DFT results

We ran DFT-PBEsol on MnRbI3 (P-1) and found that its calculated largest energy gap near the Fermi level is 1.980 eV and its calculated E_LUMO − E_HOMO is 1.980 eV.
We ran DFT-r2SCAN on a neutral F interstitial in SrCaGa4O8 (Imm2) (28-atom cell) and found that its calculated largest energy gap near the Fermi level is 2.881 eV and its calculated E_LUMO − E_HOMO is 0.696 eV.
We ran DFT-HSE06 on Ga replacing As in Sb2AsS2 (C2/m) (1-in-6 replacement) and found that its calculated largest energy gap near the Fermi level is 0.962 eV and its calculated E_LUMO − E_HOMO is 0.962 eV.
When a neutral S monovacancy (site 3 of 3) in Zn6S5Se (C2) (36-site supercell) is calculated with HLE17, the calculated largest energy gap near the Fermi level is 2.420 eV and the calculated E_LUMO − E_HOMO is 2.420 eV.
We ran revM06 on Cu replacing Ag in silver aluminum disulfide (R-3m) (14.3% Cu doping) and found that its calculated largest energy gap near the Fermi level is 4.181 eV and its calculated E_LUMO − E_HOMO is 4.181 eV. As measured, undoped AgAlS2 (chalcopyrite, I-42d) has a band gap of 3.13 eV.
We ran DFT-HSE06 on Al6BeP2As5 (C2) (close dopant pair) (remark: doubtful: the cell, or its vacuum, may be too small for this result) and found that its calculated largest energy gap near the Fermi level is 1.600 eV.
When LiSc2TaO6 (R3) is calculated with DFT-HSE06, the calculated largest energy gap near the Fermi level is 6.005 eV and the calculated E_LUMO − E_HOMO is 6.005 eV.
We ran GW (G0W0@r²SCAN) on W substituting for Mo in H2MoO3Cl2 (Pmn21) (1 in 4) and found that its calculated largest energy gap near the Fermi level is 4.167 eV and its calculated E_LUMO − E_HOMO is 4.167 eV.